PBE run on Mg3ZnCd2S3Se3 in Cm finished: CBM effective mass = 0.17 m_0